compound, space group, system, functional, remark, workfunction [eV]
Zr3FeCu, C2/m, "(100)-oriented surface, 7.8 Å thick", r2SCAN+rVV10, -, 2.91
Fe7Ir, I4/mmm, "(100) surface, 4.0 Å film", hybrid DFT (HSE06), doubtful, 4.75
TiIrCoAl, P4mm, "(110)-oriented surface, 4.3 Å thick", DFT (PBEsol), -, 4.72
Sn2Te3, R-3m, "sheet, 2 layers", DFT (LDA), -, 4.98